Simulation summary

Crystal; Space group; Method; Near-Fermi-level density of states (DOS, window half-width ≈ 0.2 eV) [states/eV per atom]
Zr₂MoGe₂ (zirconium molybdenum germanide); P4/mbm; rMS-RPBEl; 0.323